compound  space group  system  method  remark  result
GaN(0001) partially Cl-terminated, 3 Cl to every 4 top-layer Ga  -  one impact of a neutral 25 eV Ar atom, normal incidence at 0 K, aimed 0.1 Å off the highest Ga, the path missing an Cl 1.8 Å above the top by 1.78 Å and a second Cl 1.8 Å above the top by 1.85 Å  r²SCAN molecular dynamics  not checked against measurements; one trajectory, not a mean  exit angle of the Cl ejected from the front (from the normal) 33 degrees; θ_f (scattered Ar, from normal) 45 degrees; angular deflection of the scattered argon from its initial direction 135 degrees
free-standing ZrO2 slab (parent phase: non-polar orthorhombic Pbcn, orientation: (011), cation layers: 8)  -  hkl in the 5.0 × 5.6 × 5.2 Å cell setting, 3 H2O/38 Å² adsorbed on each face  one-shot HSE06 on r²SCAN+rVV10 orbitals and geometries  not checked against measurements; the Pbcn crystal isn't quite a minimum; the bare film is only metastable; sensitive to the arrangement of H  ionisation potential shift relative to the clean slab (measured from the bulk valence band maximum, averaged over the two faces) 0.24 eV
bare Mo(110)  -  band of the antisymmetric deformation of CH3 bonded to three Mo (the higher in wavenumber of 2 such; one mode per cell) at the reacting site after the step InMe3 → InMe2* + Me*, 1.1 nm² cell  rev-vdW-DF2  not checked against measurements; the product may have lower forms  infrared intensity I_⊥ (per cell, field perpendicular to the surface plane) 0.3 km/mol
m-phase HfO2 (P21/c) containing calcium at 3.12% and tungsten at 3.12% of all cations  -  unstressed, disorder represented by a single Hf30CaWO64 quasirandom cell  HSE06  not checked against measurements  computed bandgap energy (counting any defect levels) 3.8 eV
one yttrium atom adsorbed on the bare (001) face of β-phase Mo2N  -  -  transition-state theory on rev-vdW-DF2  the same calculation in r2SCAN+rVV10 missed its lab check on barriers  rate constant k_hop(25 °C) per path, easiest direction 68 s⁻¹; rate constant k_hop(100 °C) per path, easiest direction 8100 s⁻¹; rate constant k_hop(250 °C) per path, easiest direction 1.9e+06 s⁻¹; rate constant k_hop(400 °C) per path, easiest direction 3.8e+07 s⁻¹
ZrO2 (polar orthorhombic, No. 29) doped with La and Mo on 6.25% and 3.12% of the cation sites respectively  -  fully relaxed, one Zr29La2MoO64 SQS, uniform switching through the tetragonal P4_2/nmc structure  r²SCAN  the same calculation in r2SCAN+rVV10 missed its lab check; real films switch at far lower fields  forward intrinsic coercive field (maximum-slope estimate from the switching path) 7.0 MV/cm; E_c (intrinsic, max. path slope, backward) 7.4 MV/cm
hexagonal CdSe (cadmium selenide)  P6_3mc  wurtzite, (0001)[2-1-10] shear, all other stress components relaxed  RPBE  the same calculation in r2SCAN missed its lab check  theoretical shear strength at the first true-stress peak 2.61 GPa
S-doped InSb (F-43m, 4.5×10²⁰ cm⁻³, 3.12% of Sb sites substituted)  -  periodic doping, neutral charge state, lattice vectors held at pristine r2SCAN+rVV10 values, SOC off  r²SCAN  not checked against measurements  number of conduction-band electrons per donor 1
a-In-Zn-O (cation ratio In:Zn = 1:2)  -  O atom (bonded to 2 In and 2 Zn; 2.90 Å from the defect) at an O vacancy holding one H (charge -1; as H on metal; the missing O was bonded to 4 Zn; nearest metals Zn at 1.6 Å, Zn at 1.6 Å, Zn at 1.8 Å, Zn at 2.1 Å and Zn at 3.3 Å)  r²SCAN  not checked against measurements; a learned potential made the glass; it may ionize in a larger cell; metals trap two of the electrons, and in HSE06 such forms are almost never as stable as charge +1; without the cell's charged background, about 0.2 eV higher per unit of positive charge; with the core hole its sign may differ  initial-state oxygen 1s core-electron binding energy minus its mean value in the film without defects 0.07 eV; initial-state O 1s core-level binding energy shift relative to the same atom in the defect-free structure -0.11 eV
a-Ga-Zn-O (cation ratio Ga:Zn = 1:1)  -  O atom (bonded to 2 Ga and 2 Zn; 2.65 Å from the defect) at interstitial H (charge +1; as a hydroxyl; nearest metals Ga at 2.4 Å, Zn at 2.6 Å, Zn at 2.6 Å, Ga at 2.6 Å and Zn at 2.7 Å)  r²SCAN  not checked against measurements; a learned potential made the glass; without the cell's charged background, about 0.2 eV higher per unit of positive charge; with the core hole its sign may differ  initial-state oxygen 1s core-electron binding energy minus its mean value in the film without defects 0.61 eV; initial-state O 1s core-level binding energy shift relative to the same atom in the defect-free structure 0.01 eV
oxygen vacancy with 2 incorporated hydrogen atoms near the interface of amorphous ZrO2 on amorphous Al2O3  -  d_int = 0.1 Å (in a-Al2O3, from interface #1)  HISS  one site in one model; the glass itself may hold the carrier; the same calculation in HSE06 missed its lab check  thermodynamic transition level ε(0/-1) relative to the valence band maximum of amorphous ZrO2 5.21 eV
a-Ga-Zn-O (cation ratio Ga:Zn = 2:1)  -  Ga atom (bonded to 4 O; 3.86 Å from the defect) at interstitial H (charge -1; as a hydroxyl; nearest metals Zn at 2.3 Å, Ga at 2.4 Å, Ga at 2.5 Å, Zn at 2.6 Å and Ga at 3.3 Å)  LAK on r²SCAN geometries  such values missed their lab check; a learned potential made the glass; it may ionize in a larger cell; metals trap two of the electrons  C_Q(⁷¹Ga) 27.1 MHz
dissociation of adsorbed Si2Cl6 into 2 SiCl3* on Si-terminated TaSi2(10-12) precovered with 6.5 CH3 nm⁻²  -  slab cell with a surface area of 1.53 nm²  harmonic transition-state theory on optB88-vdW//rev-vdW-DF2  the same calculation in rev-vdW-DF2 missed its lab check on clean surfaces' barriers; the surface itself rearranges; the barrier may be too low, as DFT didn't follow the whole path; may be too fast, as any rise to the separated fragments isn't counted  log10(k_f/s⁻¹) at 200 °C -5.0; log10(k_f/s⁻¹) at 300 °C -1.6; log10(k_f/s⁻¹) at 400 °C 0.8; decadic logarithm of the reactive sticking coefficient at 300 °C in the absence of blocking by the layer -13.0
single Al atom adsorbed on Ti(0001) at a biaxial strain of −3%  -  -  transition-state theory on PBEsol  not checked against measurements; the search for paths was incomplete; probably depends on the cell's size; the program warned about an electronic state; the clean slab's structure differs between functionals; only a scale, as the barrier is under 3 kT  rate constant k_hop(25 °C) per path, easiest direction 1.4e+12 s⁻¹; rate constant k_hop(100 °C) per path, easiest direction 1.7e+12 s⁻¹; rate constant k_hop(250 °C) per path, easiest direction 2.2e+12 s⁻¹; rate constant k_hop(400 °C) per path, easiest direction 2.5e+12 s⁻¹
wurtzite AlN  P63mc  Si on Al's site next to a vacancy of Al, charge -1, spin 1/2, about C1 symmetry, nucleus: Al with 4 N at 1.87 to 1.90 Å, 1.87 Å from the atom with the most spin, the lower in isotropic coupling's size of 2 such  r²SCAN on HSE06 geometries  -  ²⁷Al quadrupolar coupling constant 3.53 MHz; ∫(ρ↑ − ρ↓) dV over the atom's Voronoi cell -0.001 electrons
single Hf atom adsorbed on the bare Ta-terminated θ-TaN(0001) surface  -  -  rev-vdW-DF2  the same calculation in r2SCAN+rVV10 missed its lab check on metal adatoms  adatom binding energy relative to the free atom (negative = bound) -6.010 eV
bare α-quartz SiO2(0001), closed by siloxane bridges  -  etch step (*O)4Si + H2O(g) → (*O)3Si(OH) + *OH (H2O breaking the Si-O back bond), 1.44 nm² cell  r²SCAN+rVV10  not checked against measurements  reaction energy from separated reactants to product at the most favorable site found -0.70 eV
PtAl2  Fm-3m  free-standing 0.49 nm thick (100) film, 3 atomic layers, both faces Al-terminated, 300 K, current along [011]  RPBE on rescaled r²SCAN geometries  not checked against measurements  width-normalized ballistic conductance 4.89 G₀/nm; ballistic conductance per unit cross-sectional area 0.760 ×10¹⁵ S/m²; specific ballistic conductance (G/A) divided by its bulk value 0.878; relative conductivity σ/σ_bulk (constant-τ approximation, same τ for both) 0.824
reaction Si3H8* → SiH3SiH2* + SiH3* on Si-terminated PtSi(011) (axes b < a < c) precovered with 3.8 CH2CHCH2 per nm²  -  slab cell with a surface area of 1.58 nm²  rev-vdW-DF2  the layer rearranges into a higher form than its reference, and a lower one may exist; a lower path, on which other bonds change too, may exist  length of the breaking Si-Si bond at the TS 2.53 Å; TS imaginary mode frequency with a frozen slab (absolute value) 149 1/cm; total net Bader charge of the adsorbed species in the TS geometry -0.08 e; ΔZPE‡ (forward) -0.05 eV
the product complex of the gas-phase protolysis Al(N(CH3)2)3 + CH3SH → Al(N(CH3)2)2(CH3S) + HN(CH3)2  -  singlet  PW6B95-D3(BJ)//ωB97X-D3(BJ)  not checked against measurements  ΔH_298 with respect to the isolated reactants -132.0 kJ mol⁻¹
4H-SiC  P63mc  Cl on C's site next to Mg on Si's site, 4H polytype, charge +1, on the C site with 4 Si at 1.89 Å and the Si site with 4 C at 1.89 to 1.90 Å  r²SCAN  such values missed their lab check  ΔE_B(C 1s) relative to the perfect crystal (initial state, mean of 3 atoms 2.5 Å from the defect centre) -0.88 eV; ΔE_B(Si 2p) relative to the perfect crystal (initial state, mean of 2 atoms 2.8 Å from the defect centre) 1.36 eV; Si 2p XPS binding energy shift from the pristine host (initial-state approximation, one atom 2.9 Å away from the defect center) 1.42 eV; C 1s XPS binding energy shift from the pristine host (initial-state approximation, one atom 3.3 Å away from the defect center) 0.66 eV; ΔE_B(Si 2p) relative to the perfect crystal (initial state, mean of 2 atoms 3.6 Å from the defect centre) -0.02 eV; Si 2p XPS binding energy shift from the pristine host (initial-state approximation, one atom 3.7 Å away from the defect center) -0.01 eV
the reaction Ti(CH3CH(CH3)O)4* → Ti(CH3CH(CH3)O)3(CH3C(CH3)O)* + H* on Si/Ti-terminated C54-TiSi2(131) (axes a < b < c)  -  -  rev-vdW-DF2  this method missed its lab check  E_a from the adsorbed reactant 1.24 eV; energy of the activated complex relative to the reactant in the gas phase -2.49 eV
intermediate in the aqueous oxidation of the Si-Si bond of SiF3-SiH2CH3 (a cluster model of carbon-doped silicon) by H2O2  -  3 further explicit waters, etchant at 1 mol/L, multistep oxidation; at this point: adduct  ωB97M-V/SMD//B3LYP-D4  -  Wiberg bond index of the Si–Si bond to the leaving group 0.86; intrinsic atomic orbital (IAO) charge on the Si center 1.63 e; IAO partial charge of the leaving silicon atom 0.52 e; Wiberg bond order of the new Si–O bond 0.50
a-Al2O3 (7.2 OH/nm²)  -  N atom (in C16H41HfN4; bonded to H, 2 C and Hf) of reacted Hf(NEt2)4 (turned into C16H41HfN4 (with H from the slab, on O)), adsorbed at a surface density of 0.45 × 10¹⁴ per cm²  r²SCAN on r²SCAN+rVV10 geometries  one small patch, and a learned potential made the glass; the surface is metastable, as it has a lower form; other products may be lower  Bader effective charge of nitrogen in the ground state -1.17 e; atoms-in-molecules (AIM) charge on N with the core vacancy present and its charge counted -1.18 e; increase in the adsorbate's Bader electron population with the core hole (an overestimate of the charge transfer) 0.06